Calculations on tetragonal BiAl2S4 (P4/nnc, tetragonal) with r2SCAN meta-GGA yield an electron polaron mass of 3.5 m_e. Calculations on monoclinic SrMg3TiN4 (Cm, monoclinic) with r2SCAN meta-GGA yield an electron polaron mass of 2.7 m_e. Calculations on orthorhombic CaAl2Se2S2 (Cccm, orthorhombic) with r2SCAN meta-GGA yield an electron polaron mass of 1.4 m_e. Calculations on α-trisilicon tetranitride (P31c, trigonal) with r2SCAN meta-GGA yield an electron polaron mass of 1.1 m_e.